Computed values

TaVIr₂Ge₂ (Pm)
functional: r2SCAN meta-GGA
CBM effective mass: 0.48 mₑ

ScAg₃Zn₂ (P6₃/mmc)
functional: r2SCAN meta-GGA
bare plasma frequency ωpl: 5.66 eV
rms band velocity at the Fermi level: 6.76 ×10⁵ m/s
ρλ: 10.6 ×10⁻¹⁶ Ω m²
ħω_p,min: 5.41 eV
max. plasma freq.: 6.13 eV
resistivity scaling figure of merit ρλ for the best axis: 9.59 ×10⁻¹⁶ Ω m²

AgMn(SeO4)2 (C2/m)
functional: GW (G₀W₀@r²SCAN)
calculated Eg: 2.10 eV

RbZr₂(AsO₄)₃ (R-3c)
functional: r²SCAN shifted to the HSE06 gap
long-wavelength index of refraction: 1.69
ion-clamped dielectric constant: 2.87
n(589 nm): 1.72
optical birefringence (λ → ∞): 0.025
refractive-index anisotropy at 589 nm: 0.026
reciprocal dispersive power: 45

Ba₂AgGa (P4/mmm)
functional: r2SCAN meta-GGA
shortest Ba–Ag bond length: 3.53 Å
shortest Ba–Ga bond length: 3.53 Å

Rb2Cr2O7 (C2/c)
functional: r2SCAN meta-GGA
single-crystal elastic constant C11: 40.7 GPa
single-crystal elastic constant C12: 9.0 GPa
single-crystal elastic constant C13: 12.5 GPa
single-crystal elastic constant C22: 38.4 GPa
single-crystal elastic constant C23: 8.0 GPa
single-crystal elastic constant C33: 43.6 GPa

C2H7N5O4 (P21/c)
functional: r²SCAN+rVV10
mean Bader charge on carbon atoms: 1.36 e
mean Bader charge on hydrogen atoms: 0.45 e
mean Bader charge on oxygen atoms: -0.57 e
mean Bader charge on nitrogen atoms: -0.72 e

NaLi₂Np₃Se₆ (C2/m)
functional: r2SCAN meta-GGA
shortest Li–Se bond length: 2.92 Å
shortest Np–Se bond length: 2.92 Å
shortest Na–Se bond length: 2.97 Å

MgInPuCl₆ (P-31c)
functional: r²SCAN+rVV10
E_hull: 64 meV per atom
cohesive energy of the solid: 3.81 eV atom⁻¹
density ρ: 3.71 g/cm3
DFT+SOC formation energy: -2.010 eV atom⁻¹

Pd₂Cu₂Ag₃ (Cmmm)
functional: r2SCAN meta-GGA
mean Bader charge on palladium atoms: -0.26 e
mean Bader charge on copper atoms: 0.18 e
mean Bader charge on silver atoms: 0.05 e

BaRhSi (P4/nmm)
functional: r²SCAN+rVV10
single-crystal elastic constant C11: 114 GPa
single-crystal elastic constant C12: 40.0 GPa
single-crystal elastic constant C13: 14.3 GPa
single-crystal elastic constant C33: 30.6 GPa
single-crystal elastic constant C44: 8.9 GPa
single-crystal elastic constant C66: 64.6 GPa

YAu6In2 (C2/m)
functional: r2SCAN meta-GGA
shortest Au–Au distance: 2.90 Å
shortest Au–In bond length: 2.90 Å
shortest Y–Au bond length: 2.97 Å